DFT results

Compound  Symmetry  Case  Theory  Remark  Hf-177 isotropic HFCC [MHz]  Dipolar ¹⁷⁷Hf hyperfine coupling constant T (A∥ = a_iso + 2T) [MHz]
monoclinic hafnia  P21/c  Y_Hf-Nb_Hf associate, charge -1, spin 1/2, about C1 symmetry, nucleus: Hf with 7 O at 2.01 to 2.28 Å, 3.4 Å from the atom with the most spin  PBEsol on HSE06 geometries  hardly checked against measurements for such a metal; the isotropic part lacks core polarization  4.89  0.58